Computed values

interstitial O in amorphous In-Ga-O with an In/Ga atomic ratio of 1/2, at a site where it rests at charge 0 as a peroxide ion, with O bonded to Ga at 1.90 Å, Ga at 2.05 Å, and O bonded to Ga at 1.97 Å, Ga at 2.01 Å, Fermi level at the conduction band minimum, against ½O2 by HISS (remark: a learned potential made the glass; not checked against measurements, and a related check on crystals missed; a single hole may be bound too weakly; one site in one model) => formation energy (charge -1) -0.02 eV
NH2NH on Ru(0001) in the presence of preadsorbed Cp (1.9 × 10¹⁴ cm⁻²), 1.59 nm² cell by RPBE//rev-vdW-DF2 (remark: the same calculation in rev-vdW-DF2 missed its lab check on clean surfaces) => formation energy (against NH3(g) and H2(g)) 1.56 eV
one extra H2O molecule (intact or dissociated into two OH groups) in amorphous In-Ga-Zn-O (In:Ga:Zn = 3:1:1), at a site beside a void where it rests at charge 0 as a whole molecule, with O bonded to In at 2.33 Å, In at 2.59 Å, Fermi level at the conduction band minimum, against water vapour by DD-PBE0 (remark: a learned potential made the glass; not checked against measurements, and a related check on crystals missed; without dispersion; one site in one model) => formation energy (charge 0) -0.55 eV
SiCl2SiCl3 adsorbed on Si-terminated C54-TiSi2(111) precovered with 8.8 Si per nm², 1.36 nm² cell by r2SCAN+rVV10//rev-vdW-DF2 (remark: the same calculation in rev-vdW-DF2 missed its lab check on clean surfaces) => formation energy (against HCl(g), SiH4(g) and H2(g)) -5.11 eV, change in adsorption energy from the clean surface (positive if weaker) 0.09 eV
ring-C6 adsorbed on Co/Si-terminated CoSi(100), ring-C6: a ring of bare carbon atoms by rev-vdW-DF2 (remark: this method missed its lab check; the surface itself rearranges) => formation energy (against CH4(g) and H2(g)) 12.46 eV
interstitial Cl in amorphous In-Ga-Zn-O with an In:Ga:Zn atomic ratio of 1:1:4, at a site where it rests at charge -1 as a chloride ion, with Cl bonded to Zn at 2.39 Å, Zn at 2.46 Å, Zn at 2.66 Å, Fermi level at the conduction band minimum, against ½Cl2 by HSE06 hybrid DFT (remark: a learned potential made the glass; not checked against measurements; one site in one model) => formation energy (charge -1) -0.80 eV
single W vacancy in amorphous W2C, mean over sites by PBEsol on r2SCAN geometries (remark: not checked against measurements; a learned potential made the glass; sites were chosen for an easy hop of the host's atom) => formation energy (against bulk W) 1.47 eV
Ni(CH3N(CH2)CH2CH2N(CH3)CH3)Cl2 adspecies on the (111) surface of Ni/Si-terminated NiSi by RPBE//rev-vdW-DF2 (remark: the same calculation in rev-vdW-DF2 missed its lab check; some starts fell apart, so it may be short-lived) => formation energy (against Ni(s), CH4(g), NH3(g), HCl(g) and H2(g)) 5.60 eV
surface-bound CH2CC on silicon-terminated CoSi2(111) by optB88-vdW//rev-vdW-DF2 (remark: the same calculation in rev-vdW-DF2 missed its lab check) => formation energy (against CH4(g) and H2(g)) 4.44 eV
SiCl2CH2CHCH2 adsorbed on δ-Ni2Si(100) (b < a < c setting) with Ni termination by rev-vdW-DF2 (remark: this method missed its lab check) => formation energy (against CH4(g), SiH4(g), HCl(g) and H2(g)) -1.25 eV
O-vacancy defect in an a-In-Zn-O film composition of In:Zn = 1:2 (atomic), mean over sites, Fermi level at the conduction band minimum, against ½O2 by HISS (remark: a learned potential made the glass; not checked against measurements) => formation energy (charge +2) 3.71 eV
substitutional Cl at the O site in amorphous InGaZnO4 quenched at 270 K/ps, at an O site originally bonded to Ga at 1.84 Å, Zn at 2.05 Å, In at 2.14 Å, Zn at 2.18 Å, Fermi level at the conduction band minimum, against ½Cl2 and ½O2 by DD-PBE0 (remark: a learned potential made the glass; not checked against measurements; one site in one model) => formation energy (charge +1) 3.05 eV, formation energy (charge -1) 3.11 eV
an O vacancy near the interface of HfO2/SiO2 on Si(110), 1.6 Å into the amorphous SiO2 from interface 2, the first interface of SiO2 with HfO2, at a site bonded to 2 Si, Fermi level at the VBM of Si, against O2 molecules by HSE06 hybrid DFT (remark: one site in one model; not converged with the cell's size; not checked against measurements) => formation energy (charge +2) 6.70 eV, formation energy (charge +1) 7.20 eV
Cl-doped amorphous In-Ga-O (one Cl_O, In:Ga = 2:1), at an O site originally bonded to Ga at 1.87 Å, Ga at 1.89 Å, In at 2.41 Å, In at 2.47 Å, Fermi level at the conduction band minimum, against ½Cl2 and ½O2 by HISS (remark: a learned potential made the glass; not checked against measurements; one site in one model) => formation energy (charge +1) 2.72 eV, formation energy (charge -1) 3.53 eV
RhCl(PF3) adsorbed on Rh(111) precovered with 2.0 CN per nm², 1.01 nm² cell by RPBE//rev-vdW-DF2 (remark: the same calculation in rev-vdW-DF2 missed its lab check on clean surfaces) => formation energy (against Rh(s), HCl(g), HF(g), PH3(g) and H2(g)) -2.33 eV, change in adsorption energy from the clean surface (positive if weaker) -0.49 eV
ring species CH(Si)CHCHCHCH adsorbed on hexagonal-phase MoSi2(10-11) with Si as the outermost layer by r2SCAN+rVV10//rev-vdW-DF2 (remark: the same calculation in rev-vdW-DF2 missed its lab check) => formation energy (against SiH4(g), CH4(g) and H2(g)) 4.73 eV